[r2SCAN-L] GaAu2PdSc4 in R-3m: density of states within about 0.2 eV of the Fermi level = 0.708 states/eV per atom
[r²SCAN] Ru3CoNiAl5 in P4mm, at 8 GPa: density of states within about 0.2 eV of the Fermi level = 0.490 states/eV per atom
[TPSS] Al2SiO in I-42d: density of states within about 0.2 eV of the Fermi level = 0.067 states/eV per atom
[AM05] Sb2B3N5 in I-4m2: density of states within about 0.2 eV of the Fermi level = 0.134 states/eV per atom
[mBEEF] Al2Pt2Co in Imm2: density of states within about 0.2 eV of the Fermi level = 0.547 states/eV per atom
[AM05] Ge5Sn in Cmmm: density of states within about 0.2 eV of the Fermi level = 0.444 states/eV per atom
[DFT-LDA] Zn3Sb2 (trizinc diantimonide) in C2/m, (010) biaxial strain, ε = -1.2%: density of states within about 0.2 eV of the Fermi level = 0.039 states/eV per atom, energy relative to the unstrained cell = 2.434 meV/atom, mean in-plane stress, positive in tension = -1.405 GPa
[r²SCAN] AlPt7 in Fm-3m, cell parameters taken from Hg7Al: density of states within about 0.2 eV of the Fermi level = 2.061 states/eV per atom
[rMS-RPBEl] W2V in P21/m: density of states within about 0.2 eV of the Fermi level = 0.583 states/eV per atom
[r2SCAN+rVV10] Ru3Ir2Ni2 in R-3m: density of states within about 0.2 eV of the Fermi level = 1.208 states/eV per atom
[r2SCAN+SOC] cubic VCaO3: density of states within about 0.2 eV of the Fermi level = 0.297 states/eV per atom, largest spin moment on one atom = 0.978 μB, largest orbital moment on one atom, in size = 0.022 μB
[r²SCAN] Pt2W3 in P63/mmc: density of states within about 0.2 eV of the Fermi level = 1.058 states/eV per atom
[r²SCAN] Ta3HfN4 in C2/m: density of states within about 0.2 eV of the Fermi level = 0.275 states/eV per atom
[r²SCAN] α-WB in I41/amd, +4.5% uniaxial strain along [100], other dimensions held: density of states within about 0.2 eV of the Fermi level = 0.301 states/eV per atom, energy relative to the unstrained cell = 34.26 meV/atom, uniaxial stress, positive in tension = 22.54 GPa
[HISS] CuAgCo4 in Amm2: density of states within about 0.2 eV of the Fermi level = 0.324 states/eV per atom, spin polarisation near the Fermi level = -26.03 %, largest spin moment on one atom = 2.007 μB
[MS0] OsMnSe2 in P-4m2: density of states within about 0.2 eV of the Fermi level = 0.535 states/eV per atom, mean Fermi velocity = 4.309 10⁵ m/s, spin polarisation near the Fermi level = 28.76 %, largest spin moment on one atom = 3.021 μB
[HSE] Cu3CoSc4 in P4/mmm, ε_biax = -3.6% in the (001) plane, all other strains zero: density of states within about 0.2 eV of the Fermi level = 0.491 states/eV per atom, spin polarisation near the Fermi level = 0.57 %
[r²SCAN] Sc2W in I4/mmm, on the lattice of U2W: density of states within about 0.2 eV of the Fermi level = 1.203 states/eV per atom, mean Fermi velocity = 2.638 10⁵ m/s
[vdW-DF-cx] Nb2ZrSeTe5 in P3m1, -2.4% biaxial strain in the (0001) plane: density of states within about 0.2 eV of the Fermi level = 0.681 states/eV per atom
[WC] MAX-phase GaV2C, ε_biax = +2% in the (0001) plane, all other strains zero: density of states within about 0.2 eV of the Fermi level = 0.580 states/eV per atom
[optB86b-vdW] W2Cu in P63/mmc: density of states within about 0.2 eV of the Fermi level = 0.599 states/eV per atom
[GGA-PBEsol] Ta2TiSiC4 in P3m1: density of states within about 0.2 eV of the Fermi level = 0.455 states/eV per atom, shear modulus (Hill average) = 61.05 GPa, Young's modulus (Hill average) = 166.2 GPa, elastic constant C11 = 308.9 GPa, elastic constant C12 = 136.7 GPa, elastic constant C13 = 171.5 GPa
[HSE] Sn2MoNb5 in P-4m2: density of states within about 0.2 eV of the Fermi level = 0.685 states/eV per atom
[OFR2] ReKBr6 in R-3: density of states within about 0.2 eV of the Fermi level = 0.596 states/eV per atom, spin polarisation near the Fermi level = 100 %, largest spin moment on one atom = 1.652 μB